First-principles data

Compound, Symmetry, Method, Phonon thermal conductivity along a at room temperature from the BTE with HSE06 force constants [W m-1 K-1], "b-axis lattice thermal conductivity at room temperature (HSE06, phonon BTE) [W m-1 K-1]", "κL along c at room temperature (HSE06, phonon BTE) [W m-1 K-1]", HSE06 BTE mean free path Λ50 at 50% thermal conductivity accumulation at room temperature [nm], Average lattice thermal conductivity without isotope scattering at room temperature from the Boltzmann transport equation using HSE06 [W m-1 K-1], "4-phonon scattering normalised by total scattering for heat-transporting modes at room temperature (phonon Boltzmann equation, HSE06 hybrid DFT) [%]"
tetragonal BaAu2SnTe4, #114, HSE06, 0.33, 0.33, 0.17, 4.6, 0.28, 25.6